Calculated properties

DFT (LDA) predicts that beta-ZrPt has a density of states within about 0.2 eV of the Fermi energy of 0.985 states/eV per atom and a mean carrier speed at the Fermi energy of 5.772 10⁵ m/s.
DFT (r2SCAN) gives body-centered cubic elemental silver (remark: doubtful) a density of states within about 0.2 eV of the Fermi energy of 0.269 states/eV per atom.